DFT results

transition-state theory on PBEsol with r2SCAN+rVV10's prefactor gives a lone Mo adatom on the Si-alloyed Cu(100) surface, with Si in 25% of top-layer sites (remark: not checked against measurements; the adatom is metastable, as it's lower once it enters or rearranges the surface; functionals disagree on its spin; the added element's arrangement is assumed) a Γ$_{hop}$ per path in the easiest direction at 25 °C of 6.3e-06 s⁻¹, a Γ$_{hop}$ per path in the easiest direction at 100 °C of 0.024 s⁻¹, a Γ$_{hop}$ per path in the easiest direction at 250 °C of 280 s⁻¹ and a Γ$_{hop}$ per path in the easiest direction at 400 °C of 51000 s⁻¹.
transition-state theory on HSE06-D3(BJ)//r2SCAN+rVV10 gives the reaction butanal → C4H7O* + H* (as an enolate) on native oxide of molybdenum, modeled as amorphous MoO$_3$ with 4.1 OH per nm² (1.46 nm² cell, gas at 10 Pa) (remark: r2SCAN+rVV10 missed its lab check on sticking probabilities; a by-product's leaving isn't counted; one patch of a glass that a learned potential made; the product can fall back, so it assumes a further step that takes 1 s; with estimated vibrations) a log10(r$_{net}$ / s⁻¹) per site at 150 °C, competing reactions neglected of -9.7, a log10(r$_{net}$ / s⁻¹) per site at 250 °C, competing reactions neglected of -10.6, a log10(r$_{net}$ / s⁻¹) per site at 350 °C, competing reactions neglected of -11.2 and a log10(r$_{net}$ / s⁻¹) per site at 450 °C, competing reactions neglected of -11.7.